First-principles data

C4Sc2Ta3 in No. 12 by DFT (PBEsol) => bulk modulus B0 217 GPa
Cl3Fr4I3K2 in No. 164 by DFT (PBEsol) => Voigt–Reuss–Hill shear modulus 5.48 GPa, E_VRH 14.33 GPa, elastic constant C11 18.10 GPa, elastic constant C12 7.69 GPa, elastic constant C13 10.64 GPa, elastic constant C33 18.07 GPa
Au3Sr7 in No. 186, neutral vacant Sr site (site 3 of 3), 40-atom simulation cell by DFT (r2SCAN) => average DOS within approximately ±0.4 eV of the Fermi level 0.756 states/eV per atom
AsNbSe in No. 71 by TM => average DOS within approximately ±0.4 eV of the Fermi level 0.640 states/eV per atom
InLa5Te4 in No. 87, neutral vacant La site (next to 1 In and 5 Te), 30-atom host supercell, chemical potentials taken from the elemental phases by DFT (PBEsol) => ΔEf 2.61 eV
L21 CuNi2Sb, (110) slab, film 8.3 angstroms in thickness by BLYP => specific surface energy 0.58 J m-2
Ba2MgSi2O7 in P-421m by DFT (PBEsol) => effective mass of electrons 0.44 m0
AgDyTe2 in No. 113, (100) slab, film 3.5 angstroms in thickness by DFT (PBEsol) => computed band gap Eg 0.00 eV
C2Ge2Nb3Ti in No. 156, Zr-for-Ti substitution, 1/4 substitution by DFT (PBEsol) => average DOS within approximately ±0.4 eV of the Fermi level 0.462 states/eV per atom
RhV4 in No. 12, (001) slab, film 7.9 angstroms in thickness by DFT (PBEsol) => specific surface energy 3.13 J m-2
HfTiS4, Nb substituting for Hf in a sheet, 1 in 6 by hybrid DFT (HSE06) (remark: doubtful) => ΔE_sub 2.27 eV
Al3CuLiNiY3 in No. 190 by DFT (PBEsol) => computed band gap Eg 0.00 eV
HfPtSi2 in No. 31, (010) slab, film 11.4 angstroms in thickness by DFT (r2SCAN) => specific surface energy 1.80 J m-2
Sn5Ge9 in Imm2, Si substituting for Ge (site 7 of 9), 1 in 18 by DFT (PBEsol) => average DOS within approximately ±0.4 eV of the Fermi level 0.100 states/eV per atom
Se5TeW3 in No. 8 by r²SCAN+D3(BJ) => average volume per atom 21.5 A^3/atom
CdIn2S2Se2 in No. 5, neutral vacant Cd site, 35-atom simulation cell by PBEsol+D3(BJ) => M_tot per cell 1.993 μB, maximum atom-resolved spin moment 0.471 μB
AsHfP in No. 129, Sc-for-Hf substitution, 1/8 substitution by SCAN+rVV10 (remark: doubtful: it includes the strain energy of another functional's geometry) => ΔE_sub -0.10 eV
Cr3Se5Tl in No. 2, Mn-for-Cr substitution (site 3 of 4), 1/12 substitution by HSE12s => average DOS within approximately ±0.4 eV of the Fermi level 0.145 states/eV per atom, spin polarisation in the vicinity of the Fermi level 78.63 %, M_tot per cell 37 μB, maximum atom-resolved spin moment 4.562 μB
chalcopyrite CuBSe2 in I-42d, I substituting for Se, 1 in 16 by DFT (r2SCAN) => M_tot per cell 1 μB, maximum atom-resolved spin moment 0.237 μB
NiPt2Si3Ti3 in No. 44, (010) slab, film 12.2 angstroms in thickness by DFT (r2SCAN) => average nearest-neighbor distance 2.405 Å, distance between the top and bottom atomic planes of the slab 10.06 Å, minimum distance between any two atoms 2.326 Å
C3Cr2N3Ti4 in No. 156, neutral Ti-on-Cr antisite (next to 3 C and 3 N), 48-atom simulation cell by PBEsol+DMFT => maximum long-time d-shell magnetic moment in the paramagnetic phase 2.351 μB, largest instantaneous d-electron local moment 2.735 μB
Ge2Pt2Y in No. 129, neutral vacant Ge site (5-fold site), 30-atom host supercell, chemical potentials taken from the elemental phases by DFT (r2SCAN) (remark: doubtful: it includes the strain energy of another functional's geometry) => ΔEf 2.05 eV
AuTi, (100)-oriented slab, roughly 14 angstroms thick by HSE12s (remark: doubtful) => work function Φ 4.28 eV
CCrMo2N2 in No. 187, (11-20) slab, film 8.5 angstroms in thickness by BLYP (remark: doubtful: it includes the strain energy of another functional's geometry) => specific surface energy 2.03 J m-2
CsS2Yb in No. 194, Cl-for-S substitution, 1/16 substitution by DFT (PBEsol) => ΔE_sub -1.77 eV
AlRbS2 in No. 40, (110) slab, film 10.5 angstroms in thickness by hybrid DFT (HSE06) => electron affinity 2.48 eV
Sc2In2GaN5 in Immm, (010) surface, 4.6 Å film by SevenNet-l3i5 (machine-learned potential) => specific surface energy 0.75 J m-2
AuMoTi2 in No. 123, (110) slab, film 6.8 angstroms in thickness by mBEEF => computed band gap Eg 0.00 eV
MgSn2 in No. 12, (001) slab, film 8.6 angstroms in thickness by MS0 (remark: doubtful) => work function Φ 4.19 eV
Ta2W3 in No. 166, (0001) slab, film 13.9 angstroms in thickness by DFT (r2SCAN) => average DOS within approximately ±0.2 eV of the Fermi level 0.767 states/eV per atom
F5KN2O2S in No. 11, P-for-S substitution, 1/4 substitution by DFT (LDA) => M_tot per cell 1 μB, maximum atom-resolved spin moment 0.532 μB
MoSSe3W, neutral vacant Se site (site 1 of 3) in a sheet, 36-atom simulation cell by r²SCAN+D3(BJ)-ATM (remark: doubtful) => electron affinity 4.61 eV